Task: estimate the PBE linear response, mean field result for tetragonal Sr2MnReO6 (No. 139) (transition: Curie).
Answer: mean-field TC from linear-response exchange parameters 843 K

Q: What does PBE+U linear response, mean field give for monoclinic LiCuFeF6 (No. 3) (transition: Curie)?
A: The mean-field TC from linear-response exchange parameters is 154 K.